[SevenNet-l3i5 (machine-learned potential)] Sn3Si5 (Pm): shear modulus (Hill average) = 27.89 GPa, Young's modulus (Hill average) = 71.55 GPa, Poisson's ratio (Hill average) = 0.282, Vickers hardness (empirical estimate) = 4.212 GPa, longitudinal speed of sound in a polycrystal = 4.805 km/s, transverse speed of sound in a polycrystal = 2.645 km/s
[EAM (force field)] FePt2Ni (Pmmm), uniaxially strained by +2.4% along [001]: volume = 12.8 Å³/atom
[PBE+D4] Mg3Zn2O5 (C2/m), +0.8% biaxial strain in the (001) plane: volume = 9.9 Å³/atom
[PBEsol] Cd3Zn3S5Se (Cm): shortest distance from Se to its first shell of neighbours = 2.444 Å, longest distance from Se to its first shell of neighbours = 2.592 Å